| formula | symmetry | functional | remark | result |
|---|---|---|---|---|
| Ca3Sb2 | Pnma | HSE06 | - | computed least direct gap 1.43 eV; computed band gap with spin-orbit coupling 1.09 eV; computed least direct gap with spin-orbit coupling 1.40 eV |
| Ca₂PtO₄ | Cmmm | r²SCAN | - | computed least direct gap 1.98 eV; computed band gap with spin-orbit coupling 1.74 eV |
| KBi2SbO6 | R3 | HSE06 | - | computed least direct gap 4.03 eV; computed band gap with spin-orbit coupling 3.07 eV; computed least direct gap with spin-orbit coupling 3.26 eV |
| RaSr2Mn2Si4O14 | C2 | r2SCAN+U | - | computed least direct gap 2.06 eV; computed band gap with spin-orbit coupling 2.02 eV |
| C₉H₂₀O₄S₂ | P1̄ | HSE06 | - | computed least direct gap 7.27 eV; computed band gap with spin-orbit coupling 7.25 eV |
| BaCr₂(SeO₃)₄ | P1̄ | HSE06 | - | computed least direct gap 4.73 eV |
| Tm₂YbSe₄ | Pnma | HSE06 | 4f levels left out | computed least direct gap 1.04 eV |
| Sr₂MgUO₆ | P2₁/c | HSE06 | - | computed least direct gap 4.04 eV; computed band gap with spin-orbit coupling 3.73 eV; computed least direct gap with spin-orbit coupling 3.74 eV |
| Li₃SrNbN₃ | R3̄ | HSE06 | - | computed least direct gap 3.25 eV; computed band gap with spin-orbit coupling 3.23 eV |
| Dy₂VO₅ | P2₁/c | r2SCAN+U | 4f levels left out | computed least direct gap 1.43 eV |
| Lu₃Y₅O₁₂ | P1 | HSE06 | - | computed least direct gap 5.58 eV; computed band gap with spin-orbit coupling 5.53 eV; computed least direct gap with spin-orbit coupling 5.56 eV |
| CsBiZnTe₃ | Cmcm | HSE06 | - | computed least direct gap 1.14 eV; computed band gap with spin-orbit coupling 0.47 eV; computed least direct gap with spin-orbit coupling 0.64 eV |
| Rb₂Cd₂Te₂S | C2/m | r2SCAN+rVV10 | - | computed least direct gap 2.03 eV; computed band gap with spin-orbit coupling 1.88 eV |
| C₂H₈BiGeNS₄ | P2₁ | HSE06 | - | computed least direct gap 3.00 eV; computed band gap with spin-orbit coupling 2.39 eV; computed least direct gap with spin-orbit coupling 2.49 eV |
| Cs2KCu2F7 | I4/mmm | HSE06 | - | computed least direct gap 3.84 eV |
| silver bismuth disulfide | R3̄m | GW (G0W0 from r2SCAN) | - | computed least direct gap 1.76 eV; quasiparticle weight at valence top 0.76; quasiparticle weight at conduction bottom 0.79; computed least direct gap with spin-orbit coupling 1.33 eV |
| C₈H₅NiS₃Se₂ | P2₁ | HSE06 | - | computed least direct gap 1.45 eV |
| rhodium trifluoride | Cmc2₁ | HSE06 | - | computed least direct gap 2.76 eV; computed band gap with spin-orbit coupling 2.64 eV |
| Ce(CO₃)₂ | I4̄2d | r²SCAN | - | computed least direct gap 1.40 eV |
| YbPdF4 | I4/mcm | HSE06 | - | computed least direct gap 2.01 eV |
| KCeCu₂F₈ | I422 | HSE06 | - | computed least direct gap 1.93 eV |
| Cs₃La₂NpS₆ | C2/m | HSE06 | - | computed least direct gap 1.98 eV |
| CsLaTiS₄ | P2₁2₁2₁ | r2SCAN+rVV10 | - | computed least direct gap 2.66 eV |
| KBrO₂F₂ | Cmcm | HSE06 | - | computed least direct gap 5.98 eV; computed band gap with spin-orbit coupling 5.96 eV |